compound; case; functional; remark; IR intensity per cell with the field normal to the surface [km/mol]
α-cristobalite SiO2(101) with 4.9 single silanols per nm²; band of the Ta-O stretch of OH bonded to Ta (one mode per cell) at the reacting site after the step Ta-O-H* + HfCl4 → Ta-O-HfCl3* + HCl (earlier: TaCl5 binds at O-H and loses Cl as HCl, then H2O replaces the grafted group's Cl with OH, releasing HCl (four times)), 1.6 nm² cell; r2SCAN+rVV10; "not checked against measurements; the product may have lower forms; less sure, as it couples to atoms that were held"; 66